Computed values

formula & space group & functional & remark & ΔH_mix relative to MgSiO3 (C2/m) and MgGeO3 (C2/m) [meV per atom] \\
\hline
Mg2SiGeO6 & Cm & r2SCAN & doubtful: it includes the strain energy of another functional's geometry & 12.03 \\